Computed values

Calculations on Br₄K₂Pt (P4/mmm, #123) ((001) in-plane biaxial strain of +0.8%) with B3LYP yield a calculated band-gap energy of 3.14 eV.